Ag₂PbGeO₄ [P3̄m1, trigonal]; LDA; bulk modulus 108 GPa
B3 AlP, keeping the GaP lattice; r2SCAN+D4; bulk modulus 99 GPa [experimental value: unstrained AlP (F-43m): bulk modulus = 95 GPa]
Ca₂BrI₃ [P3m1, trigonal]; SevenNet-l3i5+D3(BJ) (machine-learned potential); bulk modulus 14 GPa
PbFe₂SnO₆ [P4/mmm, tetragonal]; PET-OMat-S (machine-learned potential); bulk modulus 141 GPa